Computed values

MS-B86bl run on Rb4PtAs2 (R-3m) (remark: doubtful: it includes the strain energy of another functional's geometry) finished: formation enthalpy = -0.34 eV atom⁻¹
vdW-DF-C09 run on Pt-In compound Pt8In (I4/mmm) (remark: doubtful: it includes the strain energy of another functional's geometry) finished: formation enthalpy = -0.16 eV atom⁻¹
r2SCAN+SOC run on Ti-Pt-Au compound TiPt4Au4 (Cm) (remark: doubtful: it includes the strain energy of another functional's geometry) finished: formation enthalpy = -0.31 eV atom⁻¹
r2SCAN+rVV10 run on 1T-titanium ditelluride (P-3m1), two-dimensional structure, 1-layer (remark: doubtful: it includes the strain energy of another functional's geometry) finished: formation enthalpy = -0.74 eV atom⁻¹
BEEF-vdW run on Ca-Pt-Al compound CaPtAl (Pbcm) (remark: doubtful: it includes the strain energy of another functional's geometry) finished: formation enthalpy = -0.91 eV atom⁻¹
PET-MAD-S 1.6 (machine-learned potential) run on Rh7Pt5 (C2/m) finished: formation enthalpy = -0.08 eV atom⁻¹
LDA run on Nb2MoGe6 (C222) (remark: doubtful: it includes the strain energy of another functional's geometry) finished: formation enthalpy = -0.32 eV atom⁻¹
SevenNet-0 (machine-learned potential) run on hR24-tungsten triboride finished: formation enthalpy = -0.32 eV atom⁻¹